Computed values

N dangling bond (backed by two Si) with added H near the interface of SiO2 on Si3N4 (model 2), at a depth of 1.2 Å in amorphous Si3N4 from interface 2
functional: r²SCAN
remark: one site in one model; one charge is only metastable; the glass itself may hold the carrier; a lower structure may be missing; the same calculation in HSE06 missed its lab check
thermodynamic transition level ε(+2/+1) relative to the valence band maximum of amorphous Si3N4: -0.29 eV